the reaction MoH2Cp2* + O* → MoH2(Cp)* + cyclo[CH(O)CHCHCHCH]* on Mo(110) was studied in RPBE//rev-vdW-DF2 (remark: this method puts whole depositions too far uphill), where its reaction energy E_rxn, non-interacting separate adsorbates equals -0.50 eV.
the reaction Ru(cymene)* + O* → Ru(cyclo[C(C(CH3)2)CHCHC(CH3)CHCH])* + OH* on Ru(10-11) (cymene: p-cymene) was studied in optB88-vdW//rev-vdW-DF2 (remark: this method puts whole depositions too far uphill), where its reaction energy E_rxn, non-interacting separate adsorbates equals 0.08 eV.
Within HSE06-D3(BJ)//r²SCAN+rVV10, the etch step (*O)2TiF2 + HF(g) + H2O(g) → (*O)TiF3 + *OH + H2O(g) (HF breaking the Ti-O back bond, with H2O as the proton's relay; once the site has reacted with 1 HF; Ti in place of the reacting Si atom; the site also has a dative bond to *OH) on α-cristobalite SiO2(101) surface with 4.9 single silanols/nm² (periodic slab with a lateral area of 1.63 nm²) (remark: not checked against measurements; other bonds change too) is found to have an E(separated products) − E(separated reactants) at the best site found of -0.38 eV.